{"compound": "Zr2O", "space_group": "No. 136", "method": "HSE12s", "density of states N(E) averaged over approximately EF ± 0.2 eV [states/eV per atom]": 0.398}
{"compound": "(11-20) Cu4NaS4 surface", "space_group": "No. 164", "system": "3.8 Å thin film", "method": "r2SCAN", "density of states N(E) averaged over approximately EF ± 0.2 eV [states/eV per atom]": 0.239}